Simulation summary

At the r2SCAN+rVV10 level, silicon monoselenide (SiSe) in Pnma shows a theoretical density of 4.03 g/cm3, an energy relative to the most stable decomposition products of 405 meV atom⁻¹ and an E<sub>coh</sub> of 3.73 eV atom⁻¹.

At the DFT-r2SCAN level, Tb<sub>2</sub>SeS<sub>2</sub> in Immm shows a theoretical density of 5.47 g/cm3 and an energy relative to the most stable decomposition products of -1 meV atom⁻¹.

At the DFT-r2SCAN level, Mg2CdZn2S5 in I-4m2 shows a theoretical density of 3.44 g/cm3, an energy relative to the most stable decomposition products of 25 meV atom⁻¹ and an E<sub>coh</sub> of 3.41 eV atom⁻¹.

According to DFT-r2SCAN, FeGaAl in Pmmm has a theoretical density of 5.46 g/cm3, an energy relative to the most stable decomposition products of 12 meV atom⁻¹, an E<sub>coh</sub> of 3.87 eV atom⁻¹ and a DOS(E<sub>F</sub>) of 0.09 per eV per atom.

At the DFT-r2SCAN level, GaCo<sub>4</sub>Mn<sub>3</sub> in I4/mmm shows a theoretical density of 8.54 g/cm3, an energy relative to the most stable decomposition products of 44 meV atom⁻¹, an E<sub>coh</sub> of 4.08 eV atom⁻¹ and a DOS(E<sub>F</sub>) of 0.62 per eV per atom.

According to DFT-r2SCAN, InAg<sub>3</sub>Ba<sub>3</sub> in Cmcm has a theoretical density of 6.11 g/cm3, an energy relative to the most stable decomposition products of 32 meV atom⁻¹, an E<sub>coh</sub> of 2.78 eV atom⁻¹ and a DOS(E<sub>F</sub>) of 0.70 per eV per atom.

According to DFT-r2SCAN, Ru<sub>3</sub>TiC in Pm-3m has a theoretical density of 9.42 g/cm3, an E<sub>coh</sub> of 6.49 eV atom⁻¹ and a DOS(E<sub>F</sub>) of 0.253 per eV per atom.

According to r2SCAN+U, orthorhombic TiYO<sub>3</sub> has a theoretical density of 5.28 g/cm3 and an energy relative to the most stable decomposition products of -42 meV atom⁻¹.

According to DFT-r2SCAN, AsTe in Fm-3m has a theoretical density of 6.55 g/cm3, an energy relative to the most stable decomposition products of 152 meV atom⁻¹, an E<sub>coh</sub> of 2.42 eV atom⁻¹ and a DOS(E<sub>F</sub>) of 0.48 per eV per atom.

According to DFT-r2SCAN, ZrGeSi in P-6m2 has a theoretical density of 5.98 g/cm3, an energy relative to the most stable decomposition products of 507 meV atom⁻¹, an E<sub>coh</sub> of 4.89 eV atom⁻¹ and a DOS(E<sub>F</sub>) of 0.51 per eV per atom.

At the DFT-r2SCAN level, RhZr<sub>3</sub> in I-42m (spin polarization neglected) shows a theoretical density of 7.59 g/cm3, an E<sub>coh</sub> of 6.07 eV atom⁻¹ and a DOS(E<sub>F</sub>) of 1.22 per eV per atom. Experimentally, RhZr3 (amorphous) has a density of 7.53 g/cm³ (melt-spun metallic glass, nominal composition).

According to DFT-PBEsol, ordered Hf<sub>0.25</sub>Zr<sub>0.75</sub> in P6<sub>3</sub>/mmc has a theoretical density of 8.43 g/cm3, an energy relative to the most stable decomposition products of 29 meV atom⁻¹ and a DOS(E<sub>F</sub>) of 0.86 per eV per atom.

At the DFT-r2SCAN level, Sc4Sn2C in I4/mmm shows a theoretical density of 4.81 g/cm3, an energy relative to the most stable decomposition products of -15 meV atom⁻¹, an E<sub>coh</sub> of 5.16 eV atom⁻¹ and a DOS(E<sub>F</sub>) of 0.07 per eV per atom.

According to DFT-r2SCAN, Ir2HfSi in Cmcm has a theoretical density of 16.03 g/cm3, an energy relative to the most stable decomposition products of 23 meV atom⁻¹, an E<sub>coh</sub> of 7.32 eV atom⁻¹ and a DOS(E<sub>F</sub>) of 0.57 per eV per atom.

At the DFT-r2SCAN level, Al<sub>2</sub>Ni<sub>6</sub>Ho<sub>3</sub> in Im-3m shows a theoretical density of 8.71 g/cm3, an energy relative to the most stable decomposition products of -24 meV atom⁻¹ and a DOS(E<sub>F</sub>) of 0.53 per eV per atom.

According to DFT-r2SCAN, Y<sub>2</sub>O<sub>4</sub> in C2/m has a theoretical density of 5.20 g/cm3, an energy relative to the most stable decomposition products of 1 meV atom⁻¹ and an E<sub>coh</sub> of 6.50 eV atom⁻¹.